First-principles data

At the HSE06 on r2SCAN geometries level, a Ga atom (bonded to 4 O; 2.45 Å from the defect) at an O vacancy holding two H (charge +2; as one H on metal and a hydroxyl; the missing O was bonded to 2 In and 1 Ga; nearest metals Ga at 1.7 Å, In at 2.0 Å, In at 2.4 Å, Ga at 3.3 Å and Zn at 3.8 Å) in amorphous InGaZnO4 with a low mass density of 4.75 g cm⁻³ (remark: such values missed their lab check; a learned potential made the glass) shows a C_Q(⁷¹Ga) of 14.9 MHz. At the LAK on r2SCAN geometries level, a Ga atom (bonded to 4 O; 3.63 Å from the defect) at an O vacancy (charge 0; the missing O was bonded to 1 In, 1 Ga and 2 Zn; nearest metals Ga at 1.4 Å, Zn at 1.4 Å, In at 2.5 Å, Zn at 2.7 Å and Zn at 3.4 Å) in amorphous In-Ga-Zn-O (In:Ga:Zn = 1:3:2) (remark: such values missed their lab check; a learned potential made the glass; the sign means little, as η is near 1) shows a C_Q(⁷¹Ga) of 12.8 MHz.